formula; symmetry; functional; mean Bader basin volume (La) [Å³]; mean Bader basin volume (Ta) [Å³]; mean Bader basin volume (N) [Å³]
Ta4LaN6; Cmcm; DFT (r2SCAN); 16.5; 10.7; 11.6